Calculated properties

TiNb$_4$ (C2/m) was studied in optB88-vdW, where its average volume per atom equals 17.9 Å³/atom.
Within r2SCAN+D3(BJ)-ATM, the neutral indium self-interstitial in ordered Mg$_{0.5}$Cd$_{0.5}$In$_2$O$_4$ (R3m) (28 atoms per supercell) is found to have a calculated largest energy gap near the Fermi level of 0.298 eV and a calculated E$_{gap}$ (HOMO-LUMO) of 0.000 eV.